| Crystal | Space group | Functional | Result |
|---|---|---|---|
| VIn2AlO6 | R3 | HSE06 | lattice parameter a 5.200 Å; lattice parameter c 13.70 Å |
| Sc2FeS4 | I4_1/amd | HSEsol | largest single-site spin moment (m_max) 3.458 μB |